DFT-r2SCAN predicts that LiAgBr$_{2}$ [P$\bar{4}$m2] has a pressure dependence of the mean index of refraction d⟨n⟩/dP of 19.82 10⁻³ per GPa, a maximum stress-optic constant C of 69.82 per TPa, a largest longitudinal-mode acousto-optic figure of merit of 23 10⁻¹⁵ s³/kg and a maximum Brillouin figure of merit n⁷p²/(ρv) of 340.8 10⁻⁹ m² s/kg.
evGW0 gives vacancy-ordered double perovskite Cs$_{2}$TiBr$_{6}$ a calculated E$_{gap}$ of 4.48 eV. Measurements on it find a band gap of 1.82 eV.
DFT-r2SCAN gives Cr4NbN5 [P-6m2] a cell volume per atom of 9.3 Å³/atom.
DFT-r2SCAN gives YNiGe3 [Cmmm] a mass density of 6.80 g/cm3, an energy relative to competing phases of -11 meV atom⁻¹, a cohesive energy (E$_{coh}$) of 4.69 eV per atom and an electronic DOS g(E$_{F}$) of 0.25 per eV per atom.
DFT-HSE06 gives K2PdCl6 [Fm-3m] a magnetic moment per atom of 0.00 μB/atom.
r2SCAN+rVV10 predicts that ZnAu$_{2}$Br$_{3}$Cl [Ima2] has a cell volume per atom of 27.8 Å³/atom.
DFT-HSE06 gives Cs$_{3}$HgH$_{4}$F [I4/mcm] a calculated E$_{gap}$ of 4.50 eV.
r2SCAN+rVV10, averaged at 300 K predicts that SrAgP [P63/mmc] has an avg. m$_{h}$* of 0.195 m_e.